First-principles data

[r²SCAN] YGaAl2N4 (space group C2/m, No. 12), -0.5% axial strain in the [100] direction: longest Al bond length in the first coordination shell = 2.267 Å, mean transverse strain ε_trans = 0.111 %
[r²SCAN] Ti2TaNbAl12 (space group Pmmm, No. 47): longest Al bond length in the first coordination shell = 2.882 Å